Al₂WO₆ in P3̄1m, element: Li by the filling of voids (r2SCAN) => Li atoms taken up per formula unit 2
Sn₂Te₅ in C2/m by r2SCAN => energy of formation -0.10 eV per atom
CdIn₄As₄Se in R3m by r2SCAN+rVV10 => calculated least direct gap 0.14 eV
MgCd3S4 in P-43m by r2SCAN => density 4.12 g/cm³, energy above competing phases 11 meV/atom, cohesive energy 3.11 eV/atom